According to ωB97M-V//PBE0-D3(BJ), the gas-phase reaction Sc(iPrCp)3 → Sc(iPrCp)2 + iPrCp (remark: not checked against measurements) has a bond dissociation energy at 298 K (as an enthalpy) of 301.0 kJ mol⁻¹, a reaction Gibbs energy, ΔrG, at T = 298 K and p = 1 bar of 228 kJ mol⁻¹, a reaction Gibbs energy, ΔrG, at T = 500 K and p = 1 bar of 178 kJ mol⁻¹ and a reaction Gibbs energy, ΔrG, at T = 700 K and p = 1 bar of 129 kJ mol⁻¹. At the PBEsol on HSE06 geometries level, the Al–N complex (Al_Hf–N_O) in monoclinic HfO2 (P2_1/c, #14) (charge +1, spin 1/2, on the O site with 3 Hf at a mean 2.08 Å, about C1 symmetry, nucleus: Al with 4 O at 1.86 to 1.89 Å and 1 N at 1.88 Å, part of the defect, 1.88 Å from the atom with the most spin) (remark: this charge is never the stable one; the isotropic part lacks core polarization) shows an isotropic ²⁷Al HFCC of -25.4 MHz and an axial part b of the aluminum-27 hyperfine interaction (A∥ = A_iso + 2b) of 1.26 MHz. At the r2SCAN+rVV10//rev-vdW-DF2 level, CH3* + SiI3* formation from SiI3CH3* on the (210) plane of TiSi with a terminating Si layer (unit cell edges b < c < a) (remark: the same calculation in rev-vdW-DF2 missed its lab check; only an estimate, as no saddle converged; further bonds break past the saddle) shows an ETS − E(gas-phase reactant) of -0.38 eV. At the scalar-relativistic r2SCAN level, a neutral Mg atom interacting with a neutral Ag atom in vacuum (lowest-energy electronic solution found, head-on encounter, energy as ECM) (remark: not checked against measurements) shows a r_min(E = 1000 eV) of 0.514 angstrom and a r_min(E = 3000 eV) of 0.3438 angstrom. According to HSE06 on r2SCAN+rVV10 geometries, antipolar orthorhombic (Pbca) HfO2 with Ca on 3.12% of cation sites, compensating vacancies on 1.56% and uncompensated vacancies on 1.56% of O sites (σ = 0, single SQS configuration, Hf31CaO62) (remark: not checked against measurements) has a highest occupied level relative to that of the polar Pca2_1 phase, aligned at the anions of -0.02 eV and a CBM relative to the polar Pca21 phase's CBM, anion-aligned of 0.02 eV. At the DFT (r2SCAN) level, dissolved Fe in Mo (Im-3m, #229) (remark: this method missed its lab check on differences between solutes) shows a Q_vac (equilibrium, from the most stable site) of 4.35 eV. According to ωB97X-D3(BJ), gaseous PH(NH2)⁻ (singlet, anion of: amidohydridophosphorus) has a Hirshfeld charge q(P) of -0.62 e, a Hirshfeld (stockholder) charge of the terminal H directly attached to the central P of -0.12 e and a stockholder (Hirshfeld) charge on the amido ligand of -0.26 e. According to transition-state theory on rev-vdW-DF2//r2SCAN+rVV10, tricarbonyl(trimethylenemethane)ruthenium adsorbed on a full inhibitor layer of acetylacetone (enol) (bound by Hacac + OH* → C5H7O2* + H2O; 2.0 per nm²), less one molecule per cell, on amorphous TiO2 with 4.1 OH/nm² (1.46 nm² surface unit cell) (remark: not checked against measurements; one patch of a glass that a learned potential made; with estimated vibrations) has an Arrhenius activation energy Ea,des for desorption of the intact molecule, T = 250 °C of 0.51 eV, a log10(k_des/s⁻¹) for molecular desorption at 150 °C of 11.5 and a log10(k_des/s⁻¹) for molecular desorption at 250 °C of 12.7. According to DFT-PBEsol, Hf5Pd9P7 (Amm2, #38) (relaxed using the r2SCAN functional, a the shortest axis and b the longest) has a ballistic conductance per unit area across the (001) plane of 0.146 ×10¹⁵ S/m², a ballistic conductance per unit area across the (100) plane of 0.141 ×10¹⁵ S/m², a ballistic conductance per unit area across the (010) plane of 0.0849 ×10¹⁵ S/m², a ballistic conductance per unit area across the (110) plane of 0.140 ×10¹⁵ S/m², a ballistic conductance per unit area across the (101) plane of 0.155 ×10¹⁵ S/m² and a ballistic conductance per unit area across the (011) plane of 0.145 ×10¹⁵ S/m². According to DFT (r2SCAN), N on Si's site at the 90° Shockley partial in Si (Fd-3m) (Burgers vector 1/6⟨112⟩, line along ⟨110⟩, glide plane (111), core structure: glide set, with the double-period reconstruction, one defect per 15.4 Å of line) has a dNN(N) at the dislocation core, q = 0 of 1.8 angstrom, a Löwdin atomic charge of N at the dislocation core (defect charge state 0) of -0.88 e, a Hirshfeld-projected atomic moment of nitrogen at the dislocation core for defect charge 0 of 0.05 μ_B, a distance from the dislocation core center to the most stable site, q = 0 of 4.1 angstrom and an excess Voronoi volume, in the undecorated dislocation core, of the lowest-energy site for defect charge 0 of -5.0 %. According to transition-state theory on optB88-vdW//r2SCAN+rVV10, the reaction [C5HF6O2]* + HfCp(NMe2)3 → NMe2* + [C5HF6O2]Hf(C5H5)(NMe2)2* (HfCp(NMe2)3 = (cyclopentadienyl)tris(dimethylamido)hafnium) at a full inhibitor layer of hexafluoroacetylacetone (enol) (bound by Hhfac → C5HO2F6* + ½ H2; 2.7 per nm²) on clean copper (111) surface (1.48 nm² supercell, gas pressure 10 Pa) (remark: not checked against measurements; from a constrained structure, not a true saddle; with estimated vibrations) has a log10(k/s⁻¹) from the adsorbed state at 250 °C of -5.9. According to r2SCAN+rVV10, one Ta adatom on free-standing monolayer 1T-PtSe2 with one Pt vacancy (remark: this method missed its lab check; the atom pulls one of the sheet's from its place; a much deeper state that heals the lattice may be missing) has an adsorption energy at the most stable site, relative to the isolated atom (positive = bound) of 12.33 eV and a lowest-energy-site energy with respect to bulk tantalum of -4.02 eV. According to PBE0-D3(BJ), the gas-phase reaction NbCl5 + H2 → NbHCl4 + HCl (remark: not checked against measurements) has an apparent enthalpy barrier of the single step at 298 K, relative to infinitely separated reactants of 96.7 kJ mol⁻¹ and a ΔS‡ (298 K, 1 bar), one step, relative to separated reactants of -111 J/(mol K). According to DFT (r2SCAN), an O atom (bonded to 1 In and 3 Zn; 3.88 Å from the defect) at an O vacancy holding one H (charge -1; as H on metal; the missing O was bonded to 1 In and 2 Zn; nearest metals Zn at 1.8 Å, Zn at 2.0 Å, In at 2.2 Å, In at 3.2 Å and Zn at 3.3 Å) in amorphous indium zinc oxide with an atomic In:Zn ratio of 1:2 (remark: such values missed their lab check; a learned potential made the glass; it may ionize in a larger cell; metals trap two of the electrons, and in HSE06 such forms are almost never as stable as charge +1) has a ¹⁷O NMR quadrupolar coupling parameter C_Q of -1.75 MHz and a ηQ of 0.28. According to r2SCAN+rVV10, initially bare Si0.5Ge0.5(100), with buckled dimers (p(2×2)), after adsorbing 9.8 Br per nm² (surface unit cell of 1.23 nm²) (remark: a rebuilt layer, which a real surface needn't reach; one random arrangement of the alloy) has a number of back bonds broken in the simulation cell of 7. According to rev-vdW-DF2 on r2SCAN+rVV10 geometries, one Cu atom on free-standing monolayer 1H-WS2 with two neighbouring empty S columns (remark: the same calculation in r2SCAN+rVV10 missed its lab check; a lower state that displaces an atom of the sheet isn't counted) has an adsorption energy at the most stable site, relative to the isolated atom (positive = bound) of 2.96 eV and an energy relative to an adatom on the pristine sheet at its deepest site of -1.85 eV.